Simulation summary

α-Mg$_{3}$Sb$_{2}$, substitutional Ag on the Mg site (AgMg) (7-fold site), on 1 of 18 sublattice sites
functional: GGA-PBEsol
lattice constant a: 4.530 Å
lattice constant c: 7.193 Å
mean distance from the doped site to its 7 nearest neighbours: 2.889 Å
change in volume per atom: -0.927 %

beta-GaSe in P6$_{3}$/mmc, hexagonal, substitutional Si on the Ga site (SiGa), -0.8% (0001) epitaxial strain, dopant fraction 1/16
functional: PBE+D3(BJ)
lattice constant a: 3.737 Å
lattice constant c: 16.00 Å
mean distance from the doped site to its 4 nearest neighbours: 2.390 Å
change in volume per atom: -0.975 %

Ni$_{2}$PS$_{6}$Sb in P31m, trigonal, substitutional Cu on the Ni site (CuNi), Cu doping level: 16.7%
functional: rev-vdW-DF2
lattice constant a: 5.943 Å
lattice constant c: 6.238 Å
mean distance from the doped site to its 6 nearest neighbours: 2.458 Å
change in volume per atom: 0.402 %

S$_{2}$Sb$_{2}$SnTe$_{2}$ in R-3m, rhombohedral
functional: r²SCAN
lattice constant a: 4.161 Å
lattice constant c: 38.05 Å
density: 5.952 g/cm³
mean distance to the nearest neighbour: 2.911 Å
shortest distance between two atoms: 2.839 Å